DFT results

With RPBE, we obtain for a regular Si-O bond near the interface of SiO2 on the polar faces of Al0.25Ga0.75N (1.6 Å into the amorphous SiO2 from interface 1, the metal face, (0001), of Al0.25Ga0.75N against SiO2, total charge 0, reaction: Si-O + H2 → Si-H + H-O) (remark: one path at one site in one model; may include a change elsewhere in the stack; not checked against measurements) an energy of the initial state relative to the neutral site alone and H2 in the gas of 0.48 eV, an energy of the transition state relative to the neutral site alone and H2 in the gas of 1.72 eV and an energy of the final state relative to the neutral site alone and H2 in the gas of 0.14 eV.